Computed values

crystal & space group & system & functional & remark & surface energy γ [J/m2] \\
\hline
orthorhombic CuY$_2$Te & Cmcm, no. 63 & (001) slab, 8.7 Å film & HSE06 & doubtful: it includes the strain energy of another functional's geometry & 0.97 \\